Computed values

crystal & symmetry & case & functional & remark & result & experiment \\
\hline
orthorhombic Ca$_{2}$ZnTiO$_{5}$ & Pnma & - & r2SCAN+rVV10 & - & net spin moment 0.00 Bohr magnetons per atom & - \\
monoclinic Ti$_{8}$O$_{15}$ & C2/m & - & DFT (r2SCAN) & - & shear elastic modulus 62 GPa; elastic modulus (E) 163 GPa & - \\
triclinic Bi$_{12}$RhTa$_{2}$ReO$_{28}$ & P1 & - & hybrid DFT (HSE06) & - & atomic volume 14.9 Å^3/atom & - \\
triclinic PbLu$_{15}$W$_{7}$TcO$_{48}$ & P1 & - & r2SCANh & - & calculated band gap E$_{g}$ 1.81 eV & - \\
rhombohedral CrGeTe$_{3}$ & R$\bar{3}$ & - & hybrid DFT (HSE06) & - & calculated band gap E$_{g}$ 0.83 eV & band gap = 0.6 eV (indirect, approximate) \\
orthorhombic La$_{3}$Co & Pnma & - & DFT (r2SCAN) & - & ρ 6.60 g/cm^3; energy relative to competing phases 25 meV per atom; cohesive energy E$_{c}$ 4.15 eV/atom; density of states at the Fermi level 0.94 per eV per atom & - \\
CoCr3Cl12 & R-3 & - & r2SCAN+U+rVV10 & - & interlayer slip barrier per unit area 0.93 meV/Å² & - \\
La7YBi7IO32 & P1 & element: Bi & r2SCAN, with a core hole & - & mean Bi 4f7/2 core-level binding energy from core-hole calculations 157.37 eV; ΔE$_{B}$ of Bi 4f7/2 (max − min over sites) 0.40 eV & - \\
ZnBeO2 & I-42d & - & G0W0 with spin-orbit coupling & - & calculated band gap E$_{g}$ 5.45 eV & - \\
(001) orthorhombic Th$_{2}$MoTc$_{2}$CoSi$_{4}$ surface & Ibam & - & DFT (r2SCAN) & - & surface formation energy 1.61 J/m^2 & - \\
Ce2Rh2O7 & Fd-3m & - & DFT (r2SCAN) & - & atomic volume 12.3 Å^3/atom & - \\
Ba4Zn2O & P4/mmm & (001) surface & DFT (r2SCAN) & on the BaO side of (001), N next to Ba, H to O & final-state energy for NH$_{3}$ dissociation onto adjacent sites (r2SCAN) -0.51 eV & - \\